cubic CrH6K3 in Fm-3m, (110) surface plane, 8.9 Å thick layer by HSE06 -> magnetic moment per atom 0.30 Bohr magnetons per atom
Co2Pt2Ni3 in R-3m, (11-20) surface, 6.5 Å film by r2SCAN -> magnetic moment per atom 1.05 Bohr magnetons per atom
monoclinic Hf2Se8SnV in P2/m, sheet, 1L nanosheet by HSE06+D3(BJ) (remark: not the ground state) -> magnetic moment per atom 0.08 Bohr magnetons per atom
Al2Ga2Mn3, (100) film, thickness ≈ 8 Å, indices referred to the ordered cell, In substituted for the outermost Al by HISS -> magnetic moment per atom 1.58 Bohr magnetons per atom
orthorhombic CrLaS3 in Pnma, (001) surface plane, 19.4 Å thick layer by HSE06 -> magnetic moment per atom 0.60 Bohr magnetons per atom
monoclinic CoCu5Ni4 in C2/m, (100) surface plane, 12.4 Å thick layer by WC -> magnetic moment per atom 0.36 Bohr magnetons per atom
orthorhombic Co5V in Cmmm, (100) surface plane, 8.7 Å thick layer by SCAN+rVV10 (remark: doubtful) -> magnetic moment per atom 1.04 Bohr magnetons per atom
rhombohedral NiPt3 in R-3m, (11-20) surface plane, 4.1 Å thick layer by HSE06 -> magnetic moment per atom 0.76 Bohr magnetons per atom
orthorhombic F4LiV in Cmmm, (100) surface plane, 9.6 Å thick layer by WC -> magnetic moment per atom 0.33 Bohr magnetons per atom
monoclinic CoFePt2 in Cm, (010) surface plane, 4.0 Å thick layer by r2SCAN -> magnetic moment per atom 1.59 Bohr magnetons per atom
monoclinic NbO4V in C2/m, (001) surface plane, 12.5 Å thick layer by r2SCAN -> magnetic moment per atom 0.33 Bohr magnetons per atom
EuGa4 in I4/mmm, (100) surface, 8.6 Å film by PBEsol -> magnetic moment per atom 1.38 Bohr magnetons per atom
tetragonal Fe7Mn in I4/mmm by r2SCAN -> magnetic moment per atom 2.79 Bohr magnetons per atom
tetragonal AlFeMn in P4/nmm by N12 -> magnetic moment per atom 0.61 Bohr magnetons per atom
SrNiF4, (010) film, about 7 Å thick (on the ordered crystal's own axes), with Cl for the outermost F by PBEsol -> magnetic moment per atom 0.33 Bohr magnetons per atom
trigonal BaCoO8V2 in P-3, (10-10) surface plane, 13.4 Å thick layer by HISS -> magnetic moment per atom 0.08 Bohr magnetons per atom